Calculated properties

Na3Ca2BiO6 (Fddd)
functional: DFT-r2SCAN
theoretical direct gap Eg,dir with spin-orbit coupling included: 2.47 eV

C2H6ClCuN7 (P21/c)
functional: r2SCAN+rVV10
shear modulus μ: 7.4 GPa
modulus of elasticity in tension: 19.2 GPa
Poisson's ratio (μ): 0.31
crystallographic density Dx: 2.15 g/cc
bulk modulus (K): 16.3 GPa
universal elastic anisotropy index: 1.1

Ni8Pt2Si (C2/m)
functional: DFT-r2SCAN
B0: 229 GPa

CaMn4S8 (R-3m)
functional: DFT-r2SCAN
3d-projected local density of states at the Fermi level per eV per calcium atom: 0.079
3d-projected local density of states at the Fermi level per eV per manganese atom: 0.40
3p-projected local density of states at the Fermi level per eV per sulfur atom: 0.26

Y5Bi4Sb (Immm)
functional: r2SCAN+rVV10
atomic volume: 31 A^3/atom

HfVRh6 (P4/mmm)
functional: DFT-r2SCAN
unscreened free-electron (Drude) plasma energy: 5.40 eV
minimum unscreened plasma energy over polarizations: 5.14 eV
position of the lowest plasmon resonance: 10.09 eV
localised surface plasmon Q factor (−ε1/ε2) for 633 nm light: 0.34
fraction of incident sunlight absorbed by an opaque specimen: 31 %
visible light transmittance of a 10 nm film: 11 %

Cu2MgSi4O12 (P-1)
functional: DFT-r2SCAN
elastic constant C45: 13.1 GPa
elastic constant C46: 5.9 GPa
elastic constant C56: -12.0 GPa

KCu2ICl2 (P21/m)
functional: r2SCAN+rVV10
average Bader charge of K: 0.86 e
average Bader charge of Cu: 0.45 e
average Bader charge of I: -0.36 e
average Bader charge of Cl: -0.71 e

LiFeP (P4/nmm)
functional: DFT-r2SCAN
reflectance at 450 nm: 45 %
reflectance at 550 nm: 45 %
reflectance at 633 nm: 44 %
reflectance at 650 nm: 45 %

C7H6CuMo2N4O7 (P-1)
functional: r2SCAN+rVV10
hole effective mass along the b axis: 17 m_e

FeNi3 (C2/m)
functional: DFT-r2SCAN
absorptive part of the interband relative permittivity at 3 eV: 14
absorptive part of the interband relative permittivity at 5 eV: 4.9

Y2HfIr4Si3 (P-4m2)
functional: DFT-r2SCAN
occupation n_3p per Si atom: 2.9
DOS-weighted average of E − EF over occupied Si 3p states: -4.23 eV

RbTlPuCl6 (Cc)
functional: r2SCAN+U
net magnetic moment μ: 0.4 μ_B/atom

Y3Sc4S8 (C2/m)
functional: DFT-r2SCAN
B0: 88 GPa

Rb2CaIrO6 (Fm-3m)
functional: DFT-r2SCAN
μ_0M_s: 0.068 T
spin polarization at EF: 68 %

CaZrAs2 (R3m)
functional: DFT-r2SCAN
absolute value of the nuclear quadrupole coupling constant of zirconium: 12.3 MHz
highest nuclear quadrupole resonance frequency of zirconium: 3.70 MHz